the reaction BH2OC(CF3)(CHC(CF3)(O))* → BHOC(CF3)(CHC(CF3)(O))* + H* on Ir(111) was studied in harmonic transition-state theory on RPBE//rev-vdW-DF2 (remark: a bond is so stretched that an adsorbate may be little more than its pieces; a lower, chelated state may have been missed; the path may not begin at the reactant's pose; no saddle was found on the path), where its log₁₀ of the forward rate constant kf (s⁻¹) at 200 °C equals 12.9, its log₁₀ of the forward rate constant kf (s⁻¹) at 300 °C equals 13.0 and its log₁₀ of the forward rate constant kf (s⁻¹) at 400 °C equals 13.1. Within harmonic transition-state theory on RPBE//rev-vdW-DF2, c-[CH₂CHCHCHCHCHCHCH]* + O* → c-[CCHCH₂CHCHCHCHCH]* + OH* on Rh(100) is found to have a log10 k_fwd (s⁻¹ per site, unit coverages) at 200 °C of 2.4, a log10 k_fwd (s⁻¹ per site, unit coverages) at 300 °C of 4.1, a log10 k_fwd (s⁻¹ per site, unit coverages) at 400 °C of 5.3 and a log10 of the reverse reaction rate per site in s⁻¹ at unit coverages and 300 °C of 5.9. the conversion of adsorbed HCOOH to adsorbed HCOO plus adsorbed hydrogen on Ru(0001) covered beforehand by 0.6 p-cymene per nm² (1.59 nm² cell, cymene: p-cymene) was studied in harmonic transition-state theory on r²SCAN+rVV10//rev-vdW-DF2 (remark: the same calculation in rev-vdW-DF2 missed its lab check on clean surfaces' barriers), where its log₁₀ of the forward rate constant kf (s⁻¹) at 200 °C equals 12.1, its log₁₀ of the forward rate constant kf (s⁻¹) at 300 °C equals 12.3, its log₁₀ of the forward rate constant kf (s⁻¹) at 400 °C equals 12.5 and its log10 of the reverse reaction rate per site in s⁻¹ at unit coverages and 300 °C equals 1.3.